Calculated properties

1. HfCd6O8 (Fm-3m), P = 2 GPa: LAK theoretical VBM–CBM gap 1.02 eV
2. Ga2CuFe (P4/mmm), +2.4% [001] uniaxial strain: PBEsol average Poisson strain -0.921 %